DFT results

| compound | symmetry | system | theory | remark | surface energy [J/m2] |
|---|---|---|---|---|---|
| trigonal Pd7Cu4Ga | #164 | (10-10) surface plane, d_slab = 3.7 Å | rev-vdW-DF2 | doubtful: it includes the strain energy of another functional's geometry | 1.78 |